{"compound": "hexagonal GaN", "system": "Mg dopant on a Ga site adjacent to a B dopant on a Ga site (Mg_Ga–B_Ga), charge 0, spin 1/2, about C1 symmetry, nucleus: Ga with 4 N at 1.88 to 1.95 Å, 1.94 Å from the atom with the most spin", "method": "DD-PBE0 on HSE06 geometries", "quadrupole coupling eQVzz/h of ⁶⁹Ga [MHz]": -19.3, "net spin on the atom (in its Voronoi cell) [electrons]": -0.004}
{"compound": "β-Ga₂O₃", "system": "Fe dopant on a Ga site adjacent to a F dopant on an O site (Fe_Ga–F_O), charge 0, spin 2, on the O site with 3 Ga at a mean 1.91 Å and the Ga site with 6 O at a mean 2.00 Å, about C1 symmetry, nucleus: Ga with 4 O at 1.81 to 1.86 Å, 3.37 Å from the atom with the most spin", "method": "r2SCAN on HSE06 geometries", "quadrupole coupling eQVzz/h of ⁶⁹Ga [MHz]": 17.1, "net spin on the atom (in its Voronoi cell) [electrons]": 0.007}